Relaxed structures from a DFT study of interstitial H next to interstitial H in ZnSe (F-43m)

They can include metastable forms, forms that only their symmetry keeps from distorting, and reference structures, such as a clean host or a free molecule. Many lattices were held, and may come from another functional. Learned potentials proposed many of the starting structures, and made any amorphous part.

A supercell with the defect (2 H, 108 Se and 108 Zn atoms), relaxed in r2SCAN:
218
Lattice="0 16.9995 0 -16.9995 0 0 0 0 16.9995" pbc="T T T"
Zn -11.332 0.003 0
Zn -5.669 -0.001 0
Zn 0.001 0 0
Zn -14.166 2.829 0
Zn -8.501 2.831 0
Zn -2.833 2.833 0
Zn -16.99 5.66 0.004
Zn -11.336 5.662 -0.001
Zn -14.166 8.498 -0.001
Zn -8.516 8.498 -0.002
Zn -16.985 11.333 -0.001
Zn -11.335 11.333 -0.001
Zn -14.163 14.171 -0.001
Zn -8.509 14.175 0.003
Se -15.583 1.416 1.417
Se -9.917 1.417 1.417
Se -4.25 1.417 1.417
Se -12.75 4.246 1.417
Se -7.085 4.249 1.416
Se -1.414 4.248 1.417
Se -15.576 7.078 1.417
Se -9.924 7.078 1.417
Se -4.248 7.059 1.416
H -4.24 9.543 1.419
Se -12.75 9.916 1.417
Se -7.12 9.916 1.417
Se -1.38 9.917 1.417
H -4.261 10.287 1.423
Se -15.576 12.755 1.417
Se -9.923 12.755 1.417
Se -4.251 12.773 1.416
Se -12.749 15.586 1.417
Se -7.086 15.585 1.417
Se -1.414 15.584 1.416
Zn -14.166 0.002 2.833
Zn -8.501 0.001 2.832
Zn -2.833 -0.001 2.833
Zn -11.336 2.832 2.836
Zn -5.665 2.835 2.835
Zn 0.001 2.831 2.834
Zn -14.163 5.661 2.836
Zn -8.508 5.659 2.83
Zn -2.828 5.661 2.84
Zn -16.986 8.498 2.834
Zn -11.335 8.499 2.834
Zn -14.163 11.335 2.836
Zn -8.513 11.334 2.836
Zn -16.993 14.173 2.831
Zn -11.338 14.17 2.837
Zn -5.671 14.169 2.841
Zn -5.701 8.484 2.869
Zn -2.8 11.347 2.869
Se -7.083 1.417 4.249
Se -1.417 1.416 4.25
Se -12.75 1.416 4.251
Se -15.583 4.249 4.251
Se -9.919 4.246 4.251
Se -4.249 4.249 4.252
Se -12.75 7.082 4.251
Se -7.102 7.067 4.268
Se -1.415 7.087 4.251
Se -15.576 9.917 4.255
Se -9.923 9.916 4.255
Se -4.25 9.917 4.288
Se -7.085 12.746 4.252
Se -12.749 12.751 4.251
Se -1.398 12.766 4.269
Se -15.58 15.587 4.252
Se -9.916 15.584 4.251
Se -4.25 15.584 4.252
Zn -11.332 0 5.668
Zn -5.668 0.001 5.668
Zn 0 0.002 5.669
Zn -14.165 2.835 5.666
Zn -8.5 2.831 5.667
Zn -2.834 2.834 5.666
Zn -11.336 5.663 5.667
Zn -5.663 5.657 5.675
Zn -0.001 5.669 5.666
Zn -14.164 8.498 5.671
Zn -8.51 8.502 5.677
Zn -2.832 8.498 5.682
Zn -16.992 11.33 5.677
Zn -11.338 11.336 5.67
Zn -5.667 11.337 5.682
Zn -14.163 14.167 5.666
Zn -8.499 14.165 5.666
Zn -2.839 14.172 5.675
Se -15.582 1.417 7.083
Se -9.917 1.416 7.083
Se -4.25 1.417 7.083
Se -12.75 4.248 7.084
Se -7.085 4.246 7.086
Se -1.416 4.249 7.082
Se -15.582 7.082 7.084
Se -9.921 7.08 7.088
Se -4.25 7.078 7.09
Se -12.749 9.916 7.086
Se -7.089 9.916 7.09
Se -1.411 9.917 7.091
Se -15.578 12.753 7.087
Se -9.917 12.751 7.084
Se -4.249 12.755 7.091
Se -12.75 15.584 7.084
Se -7.084 15.584 7.083
Se -1.415 15.587 7.086
Zn -14.168 0.001 8.5
Zn -8.501 0 8.499
Zn -2.831 0.003 8.5
Zn -11.333 2.831 8.5
Zn -5.667 2.83 8.5
Zn 0 2.831 8.499
Zn -14.167 5.665 8.5
Zn -8.501 5.666 8.501
Zn -2.831 5.662 8.502
Zn -16.995 8.498 8.503
Zn -11.333 8.499 8.502
Zn -5.67 8.498 8.502
Zn -14.165 11.333 8.502
Zn -8.504 11.333 8.503
Zn -2.831 11.334 8.502
Zn -11.333 14.169 8.5
Zn -5.668 14.171 8.502
Zn 0.001 14.17 8.501
Se -12.75 1.417 9.916
Se -7.085 1.417 9.916
Se -1.415 1.417 9.916
Se -15.582 4.248 9.916
Se -9.917 4.249 9.917
Se -4.25 4.246 9.915
Se -12.749 7.081 9.916
Se -7.085 7.081 9.917
Se -1.415 7.081 9.916
Se -15.58 9.917 9.916
Se -9.92 9.916 9.916
Se -4.25 9.917 9.916
Se -12.75 12.752 9.916
Se -7.084 12.752 9.916
Se -1.415 12.752 9.917
Se -15.582 15.584 9.917
Se -9.917 15.585 9.915
Se -4.25 15.587 9.916
Zn -11.333 0.001 11.332
Zn -5.668 0.002 11.331
Zn 0.001 0 11.331
Zn -14.164 2.833 11.334
Zn -8.501 2.832 11.333
Zn -2.835 2.831 11.333
Zn -11.334 5.663 11.334
Zn -5.667 5.659 11.331
Zn 0.001 5.665 11.33
Zn -14.164 8.499 11.329
Zn -8.504 8.498 11.328
Zn -2.832 8.498 11.33
Zn -16.996 11.335 11.329
Zn -11.338 11.335 11.331
Zn -5.667 11.336 11.332
Zn -14.165 14.167 11.335
Zn -8.501 14.169 11.331
Zn -2.834 14.17 11.331
Se -15.582 1.416 12.749
Se -9.917 1.417 12.749
Se -4.25 1.416 12.749
Se -12.749 4.249 12.749
Se -7.084 4.249 12.75
Se -1.414 4.245 12.746
Se -15.578 7.08 12.744
Se -9.917 7.081 12.748
Se -4.25 7.078 12.742
Se -12.75 9.916 12.746
Se -7.088 9.917 12.742
Se -1.411 9.916 12.743
Se -15.582 12.751 12.749
Se -9.921 12.753 12.745
Se -4.25 12.757 12.741
Se -12.75 15.585 12.749
Se -7.085 15.587 12.746
Se -1.416 15.583 12.749
Zn -14.167 0 14.167
Zn -8.5 0.002 14.168
Zn -2.832 0.001 14.166
Zn -11.334 2.834 14.165
Zn -5.666 2.833 14.163
Zn 0 2.83 14.166
Zn -14.164 5.663 14.164
Zn -8.499 5.668 14.168
Zn -2.836 5.658 14.156
Zn -16.988 8.503 14.156
Zn -11.336 8.498 14.163
Zn -5.67 8.497 14.151
Zn -14.162 11.335 14.161
Zn -8.51 11.329 14.155
Zn -2.831 11.335 14.15
Zn -11.336 14.167 14.164
Zn -5.663 14.174 14.155
Zn -0.001 14.165 14.168
Se -4.25 9.916 15.545
Se -12.749 1.417 15.581
Se -7.083 1.417 15.583
Se -1.416 1.417 15.583
Se -15.579 4.246 15.581
Se -9.916 4.249 15.582
Se -4.25 4.248 15.581
Se -12.75 7.081 15.581
Se -7.085 7.088 15.581
Se -1.397 7.065 15.562
Se -15.575 9.916 15.577
Se -9.924 9.917 15.577
Se -1.415 12.745 15.581
Se -12.75 12.751 15.582
Se -7.103 12.767 15.563
Se -15.583 15.584 15.582
Se -9.92 15.588 15.581
Se -4.25 15.584 15.581
Zn -5.672 5.663 16.995
Zn -2.796 8.485 16.963
Zn -5.704 11.348 16.964
Zn -2.829 14.169 16.996
